When CaLi2O2 in P-3m1, trigonal is calculated with PBE0, the E_g (PBE0) is 7.13 eV.